NiIn<sub>3</sub> (100) [P4<sub>2</sub>/mnm], 6.8 Å slab
functional: HSE06 hybrid DFT
work function φ: 4.11 eV

NiCu<sub>4</sub> (101) [I4/mmm], 5.0 Å slab
functional: HSE06 hybrid DFT
work function φ: 4.44 eV

TaW [Fd-3m], (311) surface, 5.8 Å film
functional: r2SCAN+rVV10
work function φ: 4.07 eV

In<sub>3</sub>BiSe (100) [P2<sub>1</sub>/m], 19.5 Å slab
functional: r2SCAN meta-GGA
work function φ: 4.48 eV

SrMgLaIn (110) [P4mm], 13.9 Å slab
functional: HSE06 hybrid DFT
work function φ: 3.23 eV

hcp Sn [P63/mmc], (0001) surface, 21.3 Å film
functional: LDA+SOC
work function φ: 4.22 eV
lab value: Sn (I41/amd): work function 4.4 eV (clean surface in vacuum)

FePtNi, (100) film, about 8 Å thick (on the ordered crystal's own axes), with Mn for the outermost Fe
functional: DFT (PBEsol)
work function φ: 5.02 eV

Pd4AgSn [C2/m], (100) surface, 8.4 Å film
functional: HSE06 hybrid DFT
work function φ: 4.43 eV